otherwise clean Si(001)-2×1, reaction CH2* → CH* + H* (decomposition of an adsorbed fragment; the group's H moves to a surface Si atom that is bonded to its site) bridging neighbouring atoms of two dimers in one row (Si and Si), 2.36 nm² cell by r2SCAN+rVV10 (remark: a state with two lone dangling bonds may have a lower, spin-polarized form) -> interatomic distance of the newly created H-Si bond in the reaction product 1.49 Å